DFT (r2SCAN) run on monoclinic Ag₂ZnSiO₄ [Pc, no. 7], (010) biaxial strain, ε = +0.5% finished: calculated lowest direct bandgap = 1.121 eV
GFN1-xTB (tight binding) run on cubic Rh-Ag compound Rh₇Ag [Fm-3m, no. 225] finished: lowest Γ-point phonon frequency excluding acoustic modes (imaginary reported as negative) = 108.0 1/cm
HSEsol run on Sb4Se2S3 [C2/c] finished: calculated E_gap = 0.97 eV
DFT (r2SCAN) run on tetragonal ordered Co₃Al₀.₅Ga₀.₅ [P4/mmm, no. 123], (110) biaxial strain, ε = +1.5% finished: magnetic moment = 1.19 Bohr magnetons per atom
DFT-PBEsol run on trigonal beryllium mercury sulfide (BeHg₄S₅) [P3m1, no. 156] finished: cell volume per atom = 23.1 Å³ per atom
HISS run on orthorhombic Ir-Co-Ag compound IrCo₅Ag₂ [Amm2, no. 38] finished: magnetic moment = 1.34 Bohr magnetons per atom
r2SCAN+rVV10 run on orthorhombic C₈H₆I₂N₂ [Pca2₁, no. 29] finished: calculated lowest direct bandgap = 2.658 eV
HSE06+D3 run on rhombohedral LaZnGeI [R-3m, no. 166], +3.6% equibiaxial strain in (0001), other strain components zero finished: calculated E_gap = 1.01 eV
DFT-PBEsol run on CaFe2C2 [I4/mmm] finished: cell volume per atom = 11.6 Å³ per atom
DFT-PBEsol run on tetragonal Rh-Co-Ni-Pt compound RhCo₃Ni₂Pt₆ [I4/mmm, no. 139] finished: formation energy = -0.06 eV per atom
N12-SX run on cubic Ag-Cd compound Ag₇Cd [Fm-3m, no. 225], at the lattice parameters of Ag₇In finished: calculated E_gap = 0.00 eV
hybrid DFT (HSE06) run on orthorhombic ordered Zr₀.₇₅Ti₀.₂₅Se₂ [Cmmm, no. 65], uniaxial strain ε = +1.5% along [010] finished: cell parameter a = 8.995 angstrom, length of lattice vector b = 9.167 angstrom, c = 7.497 angstrom, density ρ = 5.122 g/cm^3, mean NN distance = 2.570 angstrom, shortest Ti–neighbor distance in the first coordination shell = 2.490 angstrom